DFT results

CaRhP (calcium rhodium phosphide) [P63/mmc, #194] / HSE03 / calculated band gap 0.00 eV
CuBiW2O8 (copper bismuth tungsten oxide) [P1, #1] / PET-MAD-S 1.6+D3(BJ) (machine-learned potential) (remark: without LO-TO splitting) / top optical phonon 860 cm-1
IrAl [P3m1] / DFT-PBEsol / phonon-limited resistivity at 300 K 22.1 μΩ cm
Be2TeO [Cmmm, #65] / mBJ (remark: doubtful) / mean electron mass 0.38 m_e
MgTiIrGa intermetallic [F-43m, #216] / DFT-PBEsol / bulk modulus 162 GPa
NiAs-type PtSn [P63/mmc, #194], +1.6% biaxial strain in the (11-20) plane / DFT-PBEsol / lowest optical phonon at the zone centre (negative if imaginary) 74.23 cm⁻¹
YSc2Al3N6 (yttrium scandium aluminum nitride) [P3m1, #156] / DFT-r2SCAN / volume 10.4 Å³/atom
NaCd2GaS4 (sodium cadmium gallium sulfide) [I-42m, #121] / rVV10 (remark: doubtful: it includes the strain energy of another functional's geometry) / energy of formation -0.89 eV/atom
spinel Ni2GeO4, -2% biaxial strain in the (001) plane / DFT-PBEsol / calculated band gap 0.55 eV
TaNbCN [R3m, #160] / DFT-HSE06 / density of states within about 0.2 eV of the Fermi level 0.219 states/eV per atom / mean Fermi velocity 9.805 10⁵ m/s
CaZn2Se3 (calcium zinc selenide) [P3m1, #156] / PET-OMat-S (machine-learned potential) / volume 27.2 Å³/atom
Hf4PdPt3Ge4 (hafnium palladium platinum germanide) [P-43m, #215] / PET-MAD-S 1.6 (machine-learned potential) / energy of formation -0.97 eV/atom
BeCdHgZnS4 [Pm, #6] / DFT-PBEsol / mean distance from the Be site to its 4 nearest neighbours 2.152 Å
LaRuIrB2 [I-4m2] / DFT-PBEsol / phonon-limited resistivity at 300 K 23.0 μΩ cm
AuSCl [P-1, #2] / rVV10 / lowest optical phonon at the zone centre (negative if imaginary) 53.41 cm⁻¹
ZnIn3AsTe4 [P1, #1] / DFT (LDA) / calculated smallest direct gap 0.594 eV